PBEsol run on ZnCd4Se5 (I-4) finished: harmonic mean of the directional hole effective masses = 0.148 mₑ, GH = 17.50 GPa, modulus of elasticity (Hill average) = 47.45 GPa, elastic stiffness coefficient c11 = 73.58 GPa, elastic stiffness coefficient c12 = 42.58 GPa
PBEsol run on BaIn2O4 (P21/m), -1.6% biaxial strain in the (100) plane finished: harmonic mean of the directional hole effective masses = 1.270 mₑ, strain energy Es = 5.666 meV/atom, mean biaxial stress (tension positive) = -3.487 GPa
v2-sregTM run on trigonal Ba2CoZnO2S2 (P3m1) finished: harmonic mean of the directional hole effective masses = 0.743 mₑ, maximum spin magnetic moment on a single atom = 2.457 μ_B
r2SCAN+D4 run on monoclinic C6FI2N3O6 (C2), P = 2 GPa finished: harmonic mean of the directional hole effective masses = 4.106 mₑ
r2SCAN+D3(BJ) run on body-centered cubic Ar (remark: doubtful) finished: harmonic mean of the directional hole effective masses = 2.878 mₑ
r2SCAN+D3(BJ) run on monoclinic C8H4As2 (P2_1/c) finished: harmonic mean of the directional hole effective masses = 1.340 mₑ
r2SCAN run on hexagonal LiO (P63/mmc), -4.5% biaxial strain in the (10-10) plane (remark: doubtful) finished: harmonic mean of the directional hole effective masses = 1.798 mₑ
LDA run on 8H-SiC (P6_3mc), ε_biax = -2.4% in the (11-20) plane, all other strains zero finished: harmonic mean of the directional hole effective masses = 0.615 mₑ, strain energy Es = 22.75 meV/atom, mean biaxial stress (tension positive) = -15.54 GPa [measured: unstrained SiC (phase not stated): hole mass = 1 m_e]